- ZrTiSe6 in P-1: r2SCAN+D3(BJ) energy relative to the composition-weighted average of ZrSe3 and TiSe3 in their P21/m forms 9.824 meV per atom